GaPOS3 (space group P1)
functional: vdW-DF
CBM effective mass: 1.08 m₀

tetragonal KAgBr2 (space group P4/nmm)
functional: r²SCAN
CBM effective mass: 0.31 m₀

rhombohedral BaIn2PbCl6 (space group R3)
functional: GGA-PBEsol
CBM effective mass: 1.21 m₀

rhombohedral ScSb3SeTe5 (space group R3m)
functional: HSE06+D3(BJ)
CBM effective mass: 0.19 m₀

trigonal ordered Cd0.625Hg0.125Zn0.25Te (space group P3m1)
functional: GGA-PBEsol
CBM effective mass: 0.04 m₀

monoclinic HfRuI4Br2 (space group C2/m)
functional: rVV10
remark: doubtful
CBM effective mass: 0.81 m₀

orthorhombic BeCd3Se2Te2 (space group Pmm2)
functional: GGA-PBEsol
CBM effective mass: 0.09 m₀

BiFeB2O6 (space group R-3)
functional: LDA
remark: not the ground state
CBM effective mass: 1.58 m₀

monoclinic CdSn2Br6 (space group C2/m)
functional: LDA
CBM effective mass: 0.47 m₀

Na2HgSnSSe3 (space group Cm)
functional: r²SCAN
CBM effective mass: 0.19 m₀

rhombohedral Al4BP5 (space group R3m)
functional: r²SCAN
CBM effective mass: 0.21 m₀

rhombohedral HgHfN2 (space group R-3m)
functional: SOGGA
CBM effective mass: 0.38 m₀